SnZr2S2Se4 (C2) by r²SCAN+D3(BJ) -> CBM effective mass 0.46 m_0